* isolated Ru adatom at the B-type step (triangular microfacet) on Ir(111): GGA-PBEsol (remark: the same calculation in r2SCAN+rVV10 missed its lab check on metal adatoms; functionals disagree on its spin) adsorption energy at the step's foot, from the free atom (negative if bound) -6.813 eV
* methylated amorphous SiO2 (a model of SiOCH), with 2.8 Si-CH3 and 1.4 OH per nm², reaction OH* + tBuCOOH → O2CtBu* + H2O (tBuCOOH = pivalic acid), 1.45 nm² cell: optB88-vdW//r²SCAN+rVV10 (remark: not checked against measurements; one patch of a glass that a learned potential made; the slab may have a lower form) reaction energy (from the separated reactants to the adsorbed products) -0.33 eV, reaction energy (from the separated reactants to the separated products) -0.19 eV, desorption energy of the gaseous product 0.14 eV
* gaseous Rh(C5Me5), name: (pentamethylcyclopentadienyl)rhodium: ωB97M-V//ωB97X-D3(BJ) ground-state spin multiplicity 3
* gaseous SnF2, name: tin difluoride: ωB97M-V without VV10//ωB97X-D3(BJ) dipole moment 3.76 D
* GeS$_2$ in the amorphous state, one He atom, single-cell bottleneck, center-to-nearest-atom distance 2.49 Å in the pristine glass, closest approach 2.69 Å between He and S: transition-state theory on r²SCAN+rVV10 (remark: not checked against measurements; a learned potential made the glass; uncertain by an order of magnitude or more; a real film may be far more permeable) log10 of the permeability in mol/(m s Pa) (that cell's, dilute gas, 25 °C) -18.1, log10 of the permeability in mol/(m s Pa) (that cell's, dilute gas, 200 °C) -16.3, log10 of the permeability in mol/(m s Pa) (that cell's, dilute gas, 400 °C) -15.3
* an N dangling bond (backed by three Ga) with O in place of the N near the interface of Al2O3 on GaN(0001), 1.3 Å into the GaN from interface 2, the N face, (000-1), of GaN against Al2O3: HISS (remark: one site in one model; shallow levels aren't counted) stable charge across the gap of GaN 0.00 e
* Mo2N (I41/amd), Ni migration by the vacancy mechanism, on Mo's site, paired with a vacancy of Mo: PBEsol on r²SCAN geometries (remark: the same calculation in r2SCAN missed its lab check; the host's order may not be its lowest; the perfect host can distort, which makes this less sure; may not be converged with the cell's size; a lower path may be missing) activation energy of diffusion at a fixed vacancy concentration 2.68 eV
* amorphous Si2N2O with 1.7 NH2, 3.4 OH and 3.4 NH per nm², reaction OH* + BuSH → SBu* + H2O (BuSH = butanethiol), 1.18 nm² cell, gas at 10 Pa: transition-state theory on rev-vdW-DF2//r²SCAN+rVV10 (remark: this method missed its lab check on sticking probabilities; its edge-sharing tetrahedra may be unusually reactive; one patch of a glass that a learned potential made; the slab has a lower form; with estimated vibrations) log10 of the net rate per site in s⁻¹, ignoring competing reactions (150 °C) -12.7, log10 of the net rate per site in s⁻¹, ignoring competing reactions (250 °C) -10.5, log10 of the net rate per site in s⁻¹, ignoring competing reactions (350 °C) -9.1, log10 of the net rate per site in s⁻¹, ignoring competing reactions (450 °C) -8.0
* amorphous In2O3, In atom (with a share of the trapped electrons; neighbours O at 2.08, 2.17, 2.22 and 2.25 Å; nearest metal In at 3.04 Å; 1.56 Å from the defect) at an O vacancy (charge 0; the missing O was bonded to 4 In; nearest metals In at 1.6 Å, In at 1.8 Å, In at 2.4 Å, In at 2.5 Å and In at 3.7 Å): LAK ΔSCF on r²SCAN geometries (remark: not checked against measurements; a learned potential made the glass) core-level In 3d binding-energy shift (relative to its element's mean in the defect-free film) -0.45 eV
* clean C54-TiSi$_2$(001) with adsorbed F$_2$, coverage 0.64 per nm², reacted: split into 2 × F (on Ti), 1 F-F bond opened: RPBE (remark: not checked against measurements; the thin slab distorts; the surface is metastable, as it has a lower form) reactive adsorption energy from the gas (negative if exothermic) -8.84 eV
* hafnium zirconium oxide (HfZrO$_4$) (Pc), gold substituting for hafnium (Au$_\text{Hf}$), polar orthorhombic, layer-by-layer Hf/Zr ordering on (001), defect charge -1: r²SCAN (remark: such values missed their lab check, which had only other elements) initial-state Zr 3d binding-energy shift from the perfect crystal (one atom 3.3 Å from the defect's centre) -0.18 eV, initial-state Zr 3d binding-energy shift from the perfect crystal (one atom 3.4 Å from the defect's centre) -0.04 eV, initial-state Zr 3d binding-energy shift from the perfect crystal (one atom 3.5 Å from the defect's centre, the lower in value of 2 sorts there) -0.24 eV, initial-state Zr 3d binding-energy shift from the perfect crystal (one atom 3.5 Å from the defect's centre, the higher in value of 2 sorts there) -0.06 eV
* hydrogenated amorphous carbon (a-C:H) with 36% H (modelled as C96H54), one Kr atom, at one cell's lowest site, centred 2.89 Å from the nearest atom of the undisturbed glass, closest contact Kr to H 2.90 Å: rev-vdW-DF2 on r²SCAN+rVV10 geometries (remark: not checked against measurements; the glass is a bond-switching model) solution energy (from the free gas, negative if bound) -0.39 eV
* beta-Si$_3$N$_4$, hydrogen–hydrogen complex (H$_\text{i}$–H$_\text{i}$), charge -1, spin 1/2, about Cs symmetry, nucleus: Si with 4 N at 1.71 to 1.73 Å, 3.13 Å from the atom with the most spin, mean of 2 alike: DD-PBE0 on HSE06 geometries (remark: this charge is never the stable one; the isotropic part lacks core polarization) isotropic ²⁹Si hyperfine coupling a -87.3 MHz, axial ²⁹Si hyperfine coupling b (A∥ = a + 2b) -3.81 MHz
* indium gallium zinc oxide (InGaZnO$_4$) (P2/m), silicon–vacancy complex (Si$_\text{Ga}$–Va$_\text{Zn}$), Ga and Zn ordered in rows, charge -1, C1 symmetry, local vibrational mode: the highest of 4, mainly a stretch of O-Si: r²SCAN share of the mode's kinetic energy (on an O 1.62 Å from the defect's Si) 0.56, share of the mode's kinetic energy (on the defect's Si) 0.39
* adlayer of cod on Al/Ir-terminated IrAl(110), 1.79 nm² cell, cod: 1,5-cyclooctadiene: r²SCAN+rVV10//rev-vdW-DF2 (remark: not checked against measurements) mean adsorption energy per adsorbate (negative if bound) (0.6 per nm²) -2.26 eV, mean adsorption energy per adsorbate (negative if bound) (1.1 per nm²) -2.14 eV, mean adsorption energy per adsorbate (negative if bound) (1.7 per nm²) -1.85 eV, mean adsorption energy per adsorbate (negative if bound) (2.2 per nm²) -1.72 eV, mean adsorption energy per adsorbate (negative if bound) (2.8 per nm²) -1.61 eV, mean adsorption energy per adsorbate (negative if bound) (3.4 per nm²) -1.27 eV
* pseudomorphic Rh on W(110): RPBE (remark: the same calculation in r2SCAN+rVV10 missed its lab check on wetting) energy per atom to add monolayer 1 from the unstrained bulk metal (negative if it wets) -0.86 eV, energy per atom to add monolayer 2 from the unstrained bulk metal 0.47 eV, energy per atom to add monolayer 3 from the unstrained bulk metal 0.18 eV, change in surface energy from the first monolayer, against the bulk metal -1.91 J/m², binding energy per atom of the first monolayer against free atoms (positive if bound) 5.85 eV, energy per atom to bury the first monolayer under the substrate's top layer 0.97 eV
* polar orthorhombic (space group No. 29) HfO$_2$ co-substituted with Al (12.5% of cation sites) and Ti (6.25% of cation sites) plus compensating O-site vacancies (3.12% of O sites), no applied stress, Hf$_{26}$Al$_4$Ti$_2$O$_{62}$ quasirandom supercell (one configuration), homogeneous reversal via polar-spacer layer interchange: LDA (remark: not checked against measurements; the polar phase is strongly distorted) switching barrier 37.4 meV per formula unit, energy of the reversed state relative to the start, with the dopants left in place 7.3 meV per formula unit, spontaneous polarization (half the charge switched along c) 46.1 μC/cm²
* amorphous multicomponent oxide with In, Ga and Zn cations in a mole ratio of 3:1:1, O atom (bonded to 4 In; 3.88 Å from the defect) at interstitial H (charge -1; as a hydroxyl; nearest metals Zn at 2.5 Å, Ga at 2.5 Å, Zn at 2.5 Å, In at 2.6 Å and In at 2.8 Å): HSE06 on r²SCAN geometries (remark: such values missed their lab check; a learned potential made the glass; it may ionize in a larger cell; metals trap two of the electrons, and in HSE06 such forms are almost never as stable as charge +1; includes a lasting rearrangement of the glass) quadrupole coupling C_Q of ¹⁷O 3.38 MHz
* one Pt atom on free-standing monolayer h-BN with a four-atom hole (one N and its three neighbours) whose 6 rim atoms are replaced by O, where it lands, in a periodic sheet of 68 atoms: r²SCAN+rVV10 highest filled level relative to the vacuum (on the atom's side) -5.14 eV, lowest empty level relative to the vacuum (on the atom's side) -3.53 eV
* reaction MoCp2Cl2* + O* → MoCpCl2* + cyclo[CH(O)CHCHCHCH]* on Mo(110): rev-vdW-DF2 (remark: this method missed its lab check; the barrier may be far too high, as the path may not begin at the reactant's lowest pose; only an estimate, as no saddle converged; further bonds break past the saddle) activation barrier from the separately adsorbed reactants 1.05 eV
* H transfer from adsorbed CHOH to the Ni/Si-terminated NiSi(010) surface (unit cell with b < a < c) to give HCO* and H*: harmonic transition-state theory on RPBE//rev-vdW-DF2 log10 of the forward rate constant in s⁻¹ (200 °C) 7.7, log10 of the forward rate constant in s⁻¹ (300 °C) 8.6, log10 of the forward rate constant in s⁻¹ (400 °C) 9.3, log10 of the backward rate constant in s⁻¹ (300 °C, per site at unit coverages) 1.7
* conversion of the ring species cyclo[C(CCH$_3$)CHCHCHCH]* to cyclo[C(CCH$_3$)CCHCHCH]* with release of H* onto Al/Ni-terminated NiAl(110): optB88-vdW//rev-vdW-DF2 (remark: not checked against measurements) reaction energy (each species adsorbed separately) 0.01 eV
* Al$_{0.75}$Sc$_{0.25}$N in the flat-layer P6_3/mmc-type hexagonal structure (planarity imposed), 8.33% of cation sites occupied by B, ε$_{xx}$ = ε$_{yy}$ = -2% referred to the wurtzite phase's (0001) plane, one SQS realization, Al$_{32}$Sc$_{12}$B$_4$N$_{48}$: GGA-PBEsol (remark: the same calculation in HSE06 missed its lab check) calculated band gap (counting any defect levels) 1.93 eV
* HfSiO$_4$-on-silicon system with (001) substrate orientation, O atom (bonded to 2 Si at 1.60 Å with an angle of 161°; 6.9 Å into the amorphous HfSiO4 from the interface) in a stack: HSE (remark: one small model of the interface) intrinsic-atomic-orbital (IAO) charge of O (ground state) -0.91 e